FeHC5O4 (space group C2/m) by r2SCAN => elastic constant (C11) 48.7 GPa, elastic constant (C12) 22.5 GPa, elastic constant (C13) 36.9 GPa, elastic constant (C22) 255 GPa, elastic constant (C23) 93.5 GPa, elastic constant (C33) 148 GPa
monoclinic ScZr5P6 (scandium zirconium phosphide) (space group C2/m, No. 12) by r2SCAN => elastic constant (C44) 113 GPa, elastic constant (C55) 113 GPa, elastic constant (C66) 83.2 GPa, elastic constant (C15) -40.8 GPa, elastic constant (C25) 40.6 GPa, elastic constant (C35) 0.3 GPa